DFT results

1T-ZrTe₂, sodium atom occupying a zirconium lattice site, 1 in 9
functional: rVV10
substitutional energy: 2.28 eV

In₅P₃Sb₂ [C2, monoclinic]
functional: HSE06 hybrid DFT
calculated E_g (direct): 0.771 eV

lead cadmium tin telluride PbCdSn₂Te₄ [P2/m, monoclinic]
functional: HSE06 hybrid DFT
calculated E_LUMO − E_HOMO: 0.000 eV

Mg2Si [Fm-3m], (311) surface, 11.4 Å film
functional: rSCAN
IP: 3.78 eV

thorium iridium silicide ThIrSi₃ [I4mm, tetragonal], (100) surface, 8.5 Å film
functional: TASK
calculated band gap: 0.00 eV
lab value: bulk ThIrSi3 (tI10, I4mm): band gap = 0 eV (a metal, no gap)

Zn₂GaNO₂ [Cmc2₁, orthorhombic], (100) surface, 9.6 Å film
functional: r2SCAN meta-GGA
CBM depth below vacuum: 3.85 eV

Li₂B₂Se₃S [C2, monoclinic]
functional: MACE-MPA-0 (machine-learned potential)
isotropic aggregate V_S: 2.702 km/s
elastic Debye temperature θ_D: 347.6 K

titanium tungsten chromium nitride TiWCr₂N₂ [P4mm, tetragonal], oxygen atom occupying a nitrogen lattice site (next to 1 Cr, 1 Ti and 4 W), 1 in 8
functional: r2SCAN meta-GGA
cell parameter a: 2.946 Å
lattice parameter c: 7.208 Å
average of the 6 shortest interatomic distances from the doping site: 2.153 Å
relative change in volume per atom: 0.276 %

AlGeO₃ [P3̄1m, trigonal]
functional: rSCAN
m_e*: 0.42 mₑ

Ir4Ni5 [I4/mmm], neutral Ir vacancy, 27-atom cell
functional: r2SCAN meta-GGA
average displacement of first-nearest-neighbor atoms away from the defect site: -0.036 Å
greatest distance moved by any host atom: 0.060 Å

Cr₂Co intermetallic [I4/mmm, tetragonal], neutral missing chromium atom, 27-atom cell
functional: DFT-LDA
DOS within ~0.4 eV of E_F: 1.131 states/eV per atom

RuIr intermetallic [P3̄m1, trigonal], (101̄0) surface, 7.0 Å film
functional: r2SCAN meta-GGA
DOS within ~0.2 eV of E_F: 1.152 states/eV per atom